Simulation summary

crystal	space group	theory	result
orthorhombic TiVS2	#51	r²SCAN	B_0 95 GPa
cubic LaCuZnIn	#216	r²SCAN	mean Bader basin volume V_Bader of La 21.6 Å³; mean Bader basin volume V_Bader of Cu 18.8 Å³; mean Bader basin volume V_Bader of Zn 19.1 Å³; mean Bader basin volume V_Bader of In 24.1 Å³
rhombohedral TlH3Cl6	#160	r2SCAN+rVV10 shifted to the HSE06 gap	direct optical absorption onset E_onset at 1 μm⁻¹ 3.36 eV; theoretical energy difference ΔE (absorption onset minus band gap) 0.33 eV; direct optical absorption onset E_onset at 10 μm⁻¹ 3.86 eV; 589 nm absorption coefficient due to k-conserving transitions 0.00 per μm; theoretical maximum power conversion efficiency of a 0.5 μm thick solar cell from direct absorption 1.8 %
monoclinic Li2MnPuSe4	#10	r²SCAN	μ_Mn 4.36 μB; μ_Pu 4.37 μB
β-CeS2	-	r²SCAN	n(Ce 5d) per atom summed over filled states 1.8; n(Ce 4f) per atom summed over filled states 1.2; centroid of the occupied Ce 4f PDOS (E_F = 0) -0.44 eV; n(S 3p) per atom summed over filled states 4.5; centroid of the occupied S 3p PDOS (E_F = 0) -3.53 eV
orthorhombic ScMgZn10	#47	r²SCAN	E_form -0.16 eV atom⁻¹
orthorhombic Rb2O2	#64	r²SCAN	m_h* along b 7.4 m₀; effective mass of holes in the a direction 11 m₀; hole effective mass along the c axis 21 m₀
tetragonal Ti5TaFe4	#123	r²SCAN	average Bader charge of Ti 1.24 e; average Bader charge of Ta -0.77 e; average Bader charge of Fe -1.36 e
trigonal AcIF2	#164	r2SCAN+rVV10 shifted to the HSE06 gap	direct optical absorption onset E_onset at 1 μm⁻¹ 5.52 eV; theoretical energy difference ΔE (absorption onset minus band gap) 0.13 eV; direct optical absorption onset E_onset at 10 μm⁻¹ 5.88 eV; 589 nm absorption coefficient due to k-conserving transitions 0.00 per μm; theoretical maximum power conversion efficiency of a 0.5 μm thick solar cell from direct absorption 0.0 %
Sr2Al3Ge	Pmm2	r²SCAN	D(E_F) 0.30 per eV per atom
Cu4GaGe	Cmcm	r²SCAN	mean atomic volume 13.3 Å^3/atom
cubic Rb2NaMoF6	#225	r2SCAN+U	μ_Mo 1.74 μB; μ_F 0.03 μB